First-principles data

Crystal, Space group, Functional, Result
K2MgCl4, I4/mmm, r2SCAN+rVV10, distance to the next valence band 0.03 eV
BaY2F8, I-42m, r²SCAN, field gradient Vzz (Ba) 4.46 ×10²¹ V/m²; field gradient's asymmetry (Ba) 0.00; quadrupole coupling size (Ba) 25.5 MHz; highest NQR line (Ba) 12.7 MHz; field gradient Vzz (Y) 5.10 ×10²¹ V/m²; field gradient's asymmetry (Y) 0.93
CsCrP2TeS6, C2, r2SCAN+rVV10, volume 28 Å³/atom
Sr5MgGa4, P4/mmm, r²SCAN, unscreened plasma energy of free electrons 4.58 eV; least unscreened plasma energy over polarisations 3.82 eV; lowest plasmon 10.42 eV; plasmonic quality −ε1/ε2 at 633 nm 0.75; sunlight absorbed by an opaque piece 32 %; daylight through a 10 nm film 38 %
Np2AsON, P3m1, r²SCAN, "electrons per atom (filled shells, As 4p) 3.5; band centre from the Fermi level (filled shells, As 4p) -1.92 eV; electrons per atom (filled shells, O 2p) 4.6; band centre from the Fermi level (filled shells, O 2p) -5.24 eV; electrons per atom (filled shells, N 2p) 3.7; band centre from the Fermi level (filled shells, N 2p) -3.29 eV"
Sr2RuN3, C2/c, r²SCAN, energy of formation -0.6 eV/atom
LaAlSe2, Pm, r2SCAN+SOC, valence spin splitting 44 meV; conduction spin splitting 10 meV
C19H10AuClF4NPS, P-1, r2SCAN+rVV10, energy above hull 341 meV/atom; cohesive energy 5.19 eV/atom; density 2.27 g/cm³; formation energy with spin-orbit coupling -0.187 eV/atom
Ni3Au2Zn4, C2/m, r²SCAN, energy of formation -0.2 eV/atom
FeO(O2)(SO4), P-1, r2SCAN+rVV10, spin polarisation of current 100 %
MgHfNi2, P4/mmm, r²SCAN, theoretical band gap with spin-orbit coupling 0.00 eV
Ba3CrN3, Cmcm, r²SCAN, nearest neighbours (Cr–N) 1.73 Å; nearest neighbours (Ba–N) 2.72 Å
Cu5PdCl12, P-1, r2SCAN+rVV10, electron mass (at 3° from [110]) 6.5 m_e
ZrAgZn14, Amm2, r²SCAN, reflectance (450 nm) 71 %; reflectance (550 nm) 70 %; reflectance (633 nm) 69 %; reflectance (650 nm) 70 %
Sb8Se9S3, P-1, HSE06, theoretical band gap 1.5 eV
Sr2Ag12Ga5, R-3m, r²SCAN, states at the Fermi level per eV per atom of its element (Sr 4d) 0.48; states at the Fermi level per eV per atom of its element (Ag 4d) 0.041; states at the Fermi level per eV per atom of its element (Ga 4s) 0.069; states at the Fermi level per eV per atom of its element (Ga 4p) 0.29